Calculated properties

crystal, theory, Pt-O bond length in the first product (bond formed by the reaction) [Å], "Pt-O Mayer BO (bond formed, product 1)", Hirshfeld partial charge on the Pt atom of the first product [e], r_H–F (new bond in product 2) [Å], Mayer's bond order for the new hydrogen-fluorine bond in the second-listed product
protolytic elimination of HF from PtF6 + CH3CH2OH to form Pt(CH3CH2O)F5 in the gas phase, ωB97X-D3(BJ), 1.99, 0.62, 0.91, 0.93, 0.97